Simulation summary

- two-atom system of uncharged La and Tl in free space, pair energy minus the sum of the isolated-atom energies, lowest state found: scalar-relativistic r2SCAN (remark: not checked against measurements; r2SCAN's free La atom has a configuration that isn't the lowest in CCSD(T); lacks spin-orbit coupling, which matters here) E_int at R = 1.2 Å 155.8 eV, E_int at R = 1.3 Å 104.6 eV, E_int at R = 1.4 Å 71.48 eV, E_int at R = 1.5 Å 49.41 eV, E_int at R = 1.6 Å 34.30 eV, E_int at R = 1.8 Å 16.25 eV
- clean InP(110) surface, reaction H2O(g) → OH* + H* (dissociative adsorption; OH goes to the In atom and H to the P atom) at two top atoms that surface each other across a trough (bare In and bare P), 1.47 nm² supercell: transition-state theory on HSE06-D3(BJ)//r2SCAN+rVV10 (remark: r2SCAN+rVV10 missed its lab check on barriers) common logarithm of the reaction rate in s⁻¹ per open site under 1 Torr of reactant gas at 400 °C 2.6, common logarithm of the reaction rate in s⁻¹ per open site under 1 Torr of reactant gas at 550 °C 2.7, common logarithm of the reaction rate in s⁻¹ per open site under 1 Torr of reactant gas at 700 °C 2.7, base-10 log of the elementary-step rate constant, in s⁻¹, from the adsorbed initial state at 400 °C 6.6, base-10 log of the elementary-step rate constant, in s⁻¹, from the adsorbed initial state at 550 °C 7.7, base-10 log of the elementary-step rate constant, in s⁻¹, from the adsorbed initial state at 700 °C 8.6
- B4 ZnO, point defect Se_{O}, charge +1, spin 1/2, about C1 symmetry, nucleus: O with 4 Zn at 1.95 to 1.99 Å, 3.27 Å from the atom with the most spin: PBEsol on HSE06 geometries ¹⁷O hyperfine coupling (Axx + Ayy + Azz)/3 -6.81 MHz, uniaxial hyperfine constant b of the oxygen-17 nucleus (A∥ = a + 2b) -8.73 MHz, CQ(¹⁷O) 0.58 MHz, atomic spin population (Voronoi partitioning) 0.055 electrons
- MoSe₂ with 4 layers stacked AbA, CaC, AcA, CaC from the bottom up, registry given bottom first, anions in caps: DFT (LDA) (remark: not checked against measurements) van der Waals gap between the facing atomic planes of layers 1 and 2 from the bottom 3.045 Å, van der Waals gap between the facing atomic planes of layers 2 and 3 from the bottom 3.053 Å, van der Waals gap between the facing atomic planes of layers 3 and 4 from the bottom 3.047 Å
- bare Ru(0001), bis(ethylcyclopentadienyl)ruthenium adsorbed on a full inhibitor layer of C6H6 (bound by C6H6 → C6H6*; 2.5 per nm²), 1.57 nm² cell: transition-state theory on optB88-vdW//r2SCAN+rVV10 (remark: not checked against measurements; with estimated vibrations) Arrhenius desorption activation energy of the intact molecule at 250 °C 0.84 eV, log10 of the first-order rate constant for molecular desorption in s⁻¹ at 150 °C 8.2, log10 of the first-order rate constant for molecular desorption in s⁻¹ at 250 °C 10.2, log10 of the first-order rate constant for molecular desorption in s⁻¹ at 350 °C 11.4
- gaseous Nb(NtBu)(OH), name: (tert-butylimido)(hydroxo)niobium: binary-encounter-Bethe (BEB) theory on Hartree-Fock orbitals with an ωB97M-V threshold (remark: not checked against measurements; Hartree-Fock's electronic state may differ from DFT's; a ground state's spin is unsure) Maxwell-averaged electron ionisation rate coefficient ⟨σv⟩ at Te = 2 eV 1.2e-15 m³/s, Maxwell-averaged electron ionisation rate coefficient ⟨σv⟩ at Te = 3 eV 6.3e-15 m³/s, Maxwell-averaged electron ionisation rate coefficient ⟨σv⟩ at Te = 5 eV 3.2e-14 m³/s, Maxwell-averaged electron ionisation rate coefficient ⟨σv⟩ at Te = 10 eV 1.4e-13 m³/s
- polar Pca2₁ phase of HfO₂ with 3.12 cat.% Ca and compensating vacancies on 1.56% of O sites, epitaxial constraint: polar phase (001), biaxial strain +2%, orientation of lowest energy for this phase, 1 SQS, Hf₃₁CaO₆₃: r2SCAN+rVV10 cell volume normalized per cation site 33.95 Å^3, σin-plane, mean (+ tensile, − compressive) 5.8 GPa
- B-doped wurtzite AlN with B on 4.17% of cation sites, (0001) layer, -3% biaxial strain, one quasi-random Al₄₆B₂N₄₈ structure, lowest polarization-inversion path found with no constraint on the path, 48 formula units: r2SCAN+rVV10 (remark: not checked against measurements) polarisation switching barrier 98.1 meV per formula unit